Simulation summary

| compound | space group | system | method | remark | result |
|---|---|---|---|---|---|
| Sr$_2$Pd$_6$BSi | C2/m | neutral vacancy on the strontium sublattice (V$_\text{Sr}$), 30 atoms per supercell, pure elements as reference | hybrid DFT (HSE06) | doubtful: it includes the strain energy of another functional's geometry | defect formation energy 3.49 eV |
| ZnMoO4 | P21/c | (010) surface, 10.2 Å film | hybrid DFT (HSE06) | - | mean distance to the nearest neighbour 1.761 Å; distance between the film's outermost nuclei 8.742 Å; shortest distance between two atoms 1.678 Å |
| vanadium iridium germanide (V$_6$IrGe) | Pm-3 | neutral vacancy on the iridium sublattice (v$_\text{Ir}$), 32 atoms per supercell | MVS | - | density of states within about 0.4 eV of the Fermi level 1.036 states/eV per atom |
| tantalum ruthenium nickel silicide (Ta$_2$RuNiSi$_2$) | R3m | neutral interstitial silicon (Si$_\text{i}$), 24 atoms per supercell | HISS | doubtful: a label or description may not fit the structure that was computed | computed gap between filled and empty levels 0.064 eV |
| Ca4MgAg3 | P4/mmm | neutral Mg-on-Ca antisite, 32-atom cell | r2SCAN+SOC | - | density of states within about 0.4 eV of the Fermi level 0.663 states/eV per atom |
| titanium niobium carbide (TiNb$_4$C$_4$) | I4/m | (001) face, 6.7 Å thick | r2SCAN+SOC | doubtful | density of states within about 0.2 eV of the Fermi level 0.349 states/eV per atom |
| magnesium zinc sulfide (MgZnS$_2$) | Pmn2$_1$ | (110) face, 10.1 Å thick | DFT (r2SCAN) | - | surface energy 0.54 J/m² |
| Ga$_2$Al$_2$B$_2$AsP$_5$ | C2 | - | vdW-DF2 | doubtful: it includes the strain energy of another functional's geometry | energy of mixing from GaAlBP3 and GaAlBAs3 in the Imm2 structure 16.99 meV/atom |
| Ti4WMn5 | P4/mmm | - | DFT-PBEsol | - | bulk modulus 194 GPa |
| barium bismuth oxide (Ba$_5$Bi$_3$O) | Fmmm | neutral vacancy on the bismuth sublattice (V$_\text{Bi}$) (site 2 of 3), 36 atoms per supercell, pure elements as reference | DFT-PBEsol | - | defect formation energy 1.82 eV |
| Sr5AgZn4 | P4/mmm | (101) surface, 14.9 Å film | HISS | - | density of states within about 0.2 eV of the Fermi level 0.625 states/eV per atom |
| ZrNi2Sn | Fm-3m | (110) surface, 4.4 Å film | BEEF-vdW | - | surface energy 1.51 J/m² |